compound & space group & functional & energy separation between the two highest valence bands [eV] \\
\hline
Cs$_2$Li$_2$GeCl$_6$ & No. 12 & r2SCAN+rVV10 & 1.40 \\
K$_3$AuO$_2$ & No. 136 & DFT-r2SCAN & 0.00 \\
Rb$_2$Cd$_2$TeO$_6$ & No. 12 & DFT-r2SCAN & 0.09 \\
C$_{20}$H$_{12}$Br$_2$N$_2$ & No. 2 & r2SCAN+rVV10 & 0.02 \\